r2SCAN+rVV10 predicts that an N atom (in a molecule with no bond to the surface; bonded to N and C) of intact adsorbed benzotriazole on (101)-oriented α-cristobalite SiO₂ with surface concentrations of 2.4 × 10¹⁴ OSi(CH3)3/cm² and 2.4 × 10¹⁴ OH/cm² (coverage 0.61 per nm²) (remark: one of several forms of this termination) has a bond length N-N of 1.29 Å, a bond length N-C of 1.37 Å and a height above the adsorbate-free surface's top heavy atom of 0.0 Å.
B3LYP-D4/C-PCM gives the Hf(OH)₃–NH₂ molecule in water (before any attack on the bond shown by the dash) a Hf-N distance (bond to the leaving group) of 2.054 Å.
DD-PBE0 on HSE06 geometries predicts that a pair made of silicon-site boron and silicon-site scandium in 4H-SiC (4H polytype, charge -1, spin 1/2, on the hexagonal site of Si and the quasi-cubic site of Si, about Cs symmetry, nucleus: Sc with 5 C at 2.09 to 2.81 Å, part of the defect, 2.15 Å from the atom with the most spin) (remark: transition-metal guests' couplings missed their lab check) has an isotropic ⁴⁵Sc hyperfine coupling a of 81.4 MHz and an axial ⁴⁵Sc hyperfine coupling b (A∥ = a + 2b) of 31.0 MHz.
HSE06 on r2SCAN geometries gives a Zn atom (bonded to 4 O; 3.42 Å from the defect) at an O vacancy holding one H (charge +1; as H on metal; the missing O was bonded to 1 Ga and 2 Zn; nearest metals Ga at 1.9 Å, Zn at 1.9 Å, Zn at 2.5 Å, Ga at 3.3 Å and Zn at 3.4 Å) in amorphous In-Ga-Zn oxide (In:Ga:Zn = 1:1:2) (remark: such values missed their lab check; a learned potential made the glass; the sign means little, as η is near 1) a quadrupole coupling C_Q of ⁶⁷Zn of -11.5 MHz.
r2SCAN on HSE06 geometries gives boron-site nickel in c-BN (charge -1, spin 1, about Cs symmetry, nucleus: B with 4 N at 1.49 to 1.59 Å, 2.56 Å from the atom with the most spin) a quadrupole coupling eQVzz/h of ¹¹B of -0.64 MHz and a net spin on the atom (in its Voronoi cell) of 0.006 electrons.
r2SCAN on r2SCAN+rVV10 geometries predicts that V-doped 2H-MoTe₂ (P63/mmc) with 4.17% of Mo sites substituted (5.4×10²⁰ cm⁻³) (bulk layered crystal, periodic array of neutral dopants, at the undoped r2SCAN+rVV10 lattice, no spin-orbit coupling) (remark: not checked against measurements; the sampled k-points may miss some valleys) has a Fermi level below the valence band edge (undoped host with as many holes in jellium) of 0.138 eV.
optB88-vdW//rev-vdW-DF2 gives Al(N(CH3)2)2(EtCp) adsorbed on Al-terminated Ni2Al3(10-11) (remark: the same calculation in rev-vdW-DF2 missed its lab check; an adsorbate's ring lies on the surface, and has nearly left its metal) an adsorption energy (negative if bound) of -3.48 eV and a formation energy (against Al(s), CH4(g), NH3(g) and H2(g)) of 6.51 eV.
hybrid DFT (HSE06) gives interstitial H near the a-La₂O₃/a-SiO₂ interface (3.5 Å into the amorphous SiO2 from interface 2, bonded to 1 O at charge +1, bonded to 1 Si at charge -1) (remark: one site in one model; includes a wider rearrangement of the stack; its depth differs with its charge; this method missed its lab check) a transition level above valence band of amorphous La2O3 (+1/-1) of 3.27 eV, a transition level below conduction band of amorphous La2O3 (+1/-1) of 1.45 eV, a transition level above valence band of amorphous SiO2 (+1/-1) of 5.47 eV and a transition level below conduction band of amorphous SiO2 (+1/-1) of 2.00 eV.
DFT (r2SCAN) predicts that substitutional hydrogen on an oxygen site, H_O, in amorphous indium magnesium zinc oxide (In:Mg:Zn = 3:1:2) (charge +1, with H bonded to In at 1.76 Å, Mg at 1.96 Å, and 2.48 Å from the nearest O) (remark: a learned potential made the glass; this method's wavenumbers just missed their lab check) has a highest harmonic wavenumber of H of 1761 cm-1 and a Bader charge of H of -0.52 e.
harmonic transition-state theory on rev-vdW-DF2 gives Ni(PF₃)₄* dissociation into Ni(PF₃)₃* and PF₃* on the Ni/Si-terminated NiSi(111) surface (remark: this method missed its lab check on barriers) a log10 of the reaction probability per collision from the gas (300 °C) of -9.3.
DD-r2SCAN gives Li on Al's site next to Si on Al's site in wurtzite AlN (P63mc) (in its lowest form at each charge) (remark: not checked against measurements) a lowest principal value of the elastic dipole (positive if it expands the crystal) (charge -1, Fermi level at the valence band top) of -7.9 eV, a middle principal value of the elastic dipole (positive if it expands the crystal) (charge -1, Fermi level at the valence band top) of 2.7 eV and a highest principal value of the elastic dipole (positive if it expands the crystal) (charge -1, Fermi level at the valence band top) of 4.6 eV.
r2SCAN on HSE06 geometries predicts that F on O's site next to Fe on Ga's site in β-Ga2O3 (C2/m) (charge +1, spin 5/2, on the O site with 3 Ga at a mean 1.91 Å and the Ga site with 6 O at a mean 2.00 Å, about C1 symmetry, nucleus: O with 3 Ga at 1.89 to 2.05 Å and 1 Fe at 2.10 Å, 2.1 Å from the atom with the most spin) has a quadrupole coupling eQVzz/h of ¹⁷O of -2.44 MHz and a net spin on the atom (in its Voronoi cell) of 0.084 electrons.